r2SCAN + T-matrix and Boltzmann transport run on zinc monoselenide, Zn-site In, q = +1, without phonon-carrier scattering (remark: this method missed its lab check on dopants that give free carriers; the defect's scattering is probably a little low) finished: critical defect concentration for a 10% drop in κL at 300 K = 7e+19 cm^-3
HSE06-D3(BJ)//r2SCAN+rVV10 with a CCSD(T) cluster correction run on otherwise H-passivated Si(110) surface, reaction Ge2H5* + H* → GeH2* + GeH4(g) (elimination from an adsorbed fragment; the group's GeH3 leaves with the other site's H, and its Ge atom bonds to that site) at two bonded surface atoms (Ge-Ge2H5 and Ge-H), 1.25 nm² supercell (remark: not checked against measurements) finished: reaction energy ΔE with the products at infinite separation = 1.84 eV, reaction energy to the adsorbed products, before desorption = 1.63 eV, ΔE_des (gaseous product) = 0.21 eV
r2SCAN+rVV10 run on amorphous Al2O3 with 7.2 OH groups/nm², C atom (bonded to H, 2 C and Hf; one of 8 alike) of intact adsorbed Hf(MeCp)2Me(OMe), surface concentration Γ = 0.45 nm⁻² (remark: one small patch, and a learned potential made the glass; the surface is metastable, as it has a lower form; a bond of the surface opens) finished: d_C-H = 1.08 Å, length of the shortest carbon–carbon bond = 1.41 Å, longest C–C bond = 1.42 Å, d_C-Hf = 2.53 Å, height above the topmost non-hydrogen atom of the adsorbate-free surface = 2.8 Å
ωB97M-V/SMD//B3LYP-D4 run on the first intermediate in the aqueous cleavage of the Si-Si bond of SiF3-SiH3 (a cluster model of silicon) by NH2O⁻, 3 further explicit waters, etchant at 1 mol/L, associative path; at this point: adduct finished: Wiberg bond index of the Si–Si bond to the leaving group = 0.89, IAO net charge q(Si) of the central atom = 1.63 e, IAO charge on the leaving Si = 0.29 e, Wiberg bond index of the newly formed Si–N bond = 0.43
r2SCAN on HSE06 geometries run on germanium, substitutional Mn, at the measured lattice, charge -1, spin 2, about Cs symmetry, nucleus: Ge with 3 Ge at 2.43 to 2.45 Å and 1 Mn at 2.50 Å, 2.5 Å from the atom with the most spin (remark: the isotropic part lacks core polarization) finished: isotropic hyperfine coupling A_iso of the ⁷³Ge nucleus = 10.8 MHz, anisotropic ⁷³Ge hyperfine coupling constant b (A∥ = a + 2b) = 2.42 MHz
rev-vdW-DF2//r2SCAN+rVV10 run on N-adsorbed NiAl(110) (θ = 13.0 N/nm², initially adsorbate-free surface), 0.92 nm² surface cell (remark: a rebuilt layer, which a real surface needn't reach; its electronic state is in doubt; r2SCAN+rVV10 missed its lab check on level shifts; r2SCAN+rVV10's magnetism here may be an artefact) finished: work function shift with respect to the unmodified surface = -0.59 eV
HSE06 (partly with r2SCAN force constants) + T-matrix and Boltzmann transport run on zinc monoxide, Zn-site Cu, orientation-averaged, defect charge +1, spin moment 2 μB, neglecting scattering by free electrons and holes (remark: the same calculation in r2SCAN missed its lab check on dopants that give free carriers; the defect's scattering is probably a little low; leaves out scattering by the defect's spin or reorientation; the change in the bonds probably reaches beyond the atoms calculated; from a small supercell, whose images affect the defect strongly) finished: critical defect concentration for a 10% drop in κL at 300 K = 1.8e+19 cm^-3, critical defect concentration for a 50% drop in κL at 300 K = 2.5e+20 cm^-3
TASK run on interstitial H near the interface of Al2SiO5 on GaN(0001), 1.8 Å into the GaN from interface 1, the Ga face, (0001), of GaN against Al2SiO5, bonded to 1 N at charge +1, bonded to 1 Ga at charge -1 (remark: one site in one model; its depth differs with its charge; the same calculation in HSE06 missed its lab check) finished: thermodynamic charge transition level ε(+1/-1) referenced to the GaN valence band maximum = 2.13 eV